{"formula": "half-Heusler ScPdSb", "sg": "F-43m", "xc": "the relaxation of a second structure type (r2SCAN)", "computed change of the functional's gap to the PbFCl-type form [eV]": -0.33, "change of volume to the PbFCl-type form [%]": -4.9}
{"formula": "MgPtBi", "sg": "No. 216", "xc": "the relaxation of a second structure type (r2SCAN)", "computed change of the functional's gap to the PbFCl-type form [eV]": 0.00, "change of volume to the PbFCl-type form [%]": -8.0}